Calculated properties

Calculations on K16Si7O12 (#218) with r2SCAN with independent particles and HSE06's gap, at 589 nm yield a birefringence at 589 nm, if that lies below the direct gap of 0.000 and a refractive index at 589 nm, if that lies below the direct gap of 2.03.
Calculations on RbCuBr2 (#84) with DD-r2SCANH with spin-orbit coupling yield a theoretical band gap of 5.3 eV.
Calculations on CuNbBr3Cl3 (R3) with r2SCAN+D4 yield a volume of 27 Å³ per atom.
Calculations on CaSn (P4/mmm) with r²SCAN yield a density of 4.76 g/cm³, an energy above competing phases of 63 meV/atom, a cohesive energy of 3.36 eV/atom and a states at Fermi level of 0.30 per eV per atom.
With r²SCAN, we obtain for Ca2Rh (#225) a density of 3.74 g/cm³, an energy above competing phases of 117 meV/atom, a cohesive energy of 3.43 eV/atom and a states at Fermi level of 0.85 per eV per atom.
With r2SCAN+rVV10, we obtain for NaNbTe2 (R3m) a theoretical band gap of 0.6 eV.
With r²SCAN, we obtain for YMgPd (#189) a formation energy of -0.7 eV per atom.
Calculations on PrPd2Sn (#225) with r²SCAN yield an energy above competing phases of 85 meV/atom and a states at Fermi level of 0.67 per eV per atom.
With scattering in proportion to the density of states in r2SCAN with spin-orbit coupling, we obtain for Li4CeSi2 (#166) (temperature: 300) a Seebeck coefficient without doping at 300 K, with scattering in proportion to the density of states of 357 μV/K.
Calculations on BaMgGa (P-62m) with r²SCAN yield a spin polarisation of the current, negative for the minority spin of 0.0 %, a lowest plasma frequency of any direction of 1.36 eV, a highest plasma frequency of any direction of 1.62 eV, a resistivity times mean free path of 68.3 10⁻¹⁶ Ω m², a resistivity times mean free path, along the best axis of 52.7 10⁻¹⁶ Ω m² and a resistivity times mean free path, along the worst axis of 80.2 10⁻¹⁶ Ω m².
With an independent-particle absorption spectrum (r2SCAN, shifted to HSE06's gap), we obtain for rhombohedral perovskite LaAlO3 (remark: by direct transitions alone, 0.50 eV above the indirect gap) a photon energy at which absorption reaches 1 per μm of 5.81 eV.
Calculations on NaAlSi2C3 (P63/mmc) with HSE yield a theoretical band gap of 3.0 eV.
With phonons alone in PBEsol, at 300 K, we obtain for ordered PdHg0.5Zn0.5 (#139) a mean free path of electrons at 300 K of 30.3 nm.
Calculations on VO (P63/mmc) with r²SCAN yield a formation energy of -2.2 eV per atom. In the lab, VO (face-centred cubic, Fm-3m) shows a formation enthalpy of -431.8 kJ/mol (298 K).
Calculations on KAlH4 (#143) with r²SCAN yield a formation energy of -0.2 eV per atom. When KAlH4 (Pnma) is measured, the formation enthalpy is -183.7 kJ/mol (single crystal, 298 K).
Calculations on Zn7Al (Fm-3m) with GGA-PBEsol yield a rise of pressure for each kelvin at fixed volume and 300 K by PBEsol of 6.66 MPa/K and a product of the bulk modulus and the squared mean linear expansion at 300 K by PBEsol of 54.1 J/(m³ K²).